DFT results

Tl2GeTeO6 (space group R3) by HSE → calculated bandgap energy 3.2 eV
Rb3Ir4Te8 (space group R-3m) by r²SCAN → formation energy per atom -0.6 eV/atom